DFT results

crystal & symmetry & theory & density of states within about 0.4 eV of the Fermi energy [states/eV per atom] & DOS spin polarization near E_F [%] & largest atomic spin magnetic moment [μ_B] \\
\hline
cubic CrFe₂Al & F4̄3m & r²SCAN & 0.884 & 24.28 & 2.759 \\